Q: What does DFT (r2SCAN) give for a nitrogen dopant on an oxygen site (N_O) in β-Ga2O3 (space group C2/m) (three-coordinate oxygen site bonded to two tetrahedral gallium atoms, charge-neutral, 1 unpaired spin)?
A: The separation between the nitrogen atom and each of its 2 nearest gallium atoms is 1.88 Å, the longitudinal force constant Φ_L(N–Ga) for the 2 Ga atoms nearest to N is 13.6 eV/Å², the d(N–Ga) for the 3rd nearest Ga atom is 1.95 Å and the N–Ga stretching force constant for the 3rd nearest Ga atom is 9.0 eV/Å².

Task: estimate the DFT (r2SCAN) result for N on P's site in zinc-blende GaP (space group F-43m) (neutral).
Answer: separation between the nitrogen atom and each of its 4 nearest gallium atoms 2.06 Å and longitudinal force constant Φ_L(N–Ga) for the 4 Ga atoms nearest to N 4.3 eV/Å²